Calculated properties

formula; space group; case; method; remark; result
rhombohedral Cu1 Rh3; R-3m; -; DFT-PBEsol; -; elastic Debye temperature 466.8 K
monoclinic Hf1 Se3 Te1 V1; Cm; freestanding sheet, 2L; HISS; doubtful: this k-mesh is coarse for a metal; work function 6.1 eV
(100)-oriented monoclinic Al6 As5 P1 surface; C2; 17.9 Å thin film; DFT-PBEsol; -; surface energy 0.8 J/m²
Ru2 Si2 Yb1; -; (100)-oriented film, approximately 8 Å thick, with Fe on the outermost Ru sites; DFT-PBEsol; -; "mean distance to the nearest neighbour 2.429 Å; height between the outermost atoms 6.214 Å; distance from a replaced site to the nearest atom of the rest of the film 2.280 Å"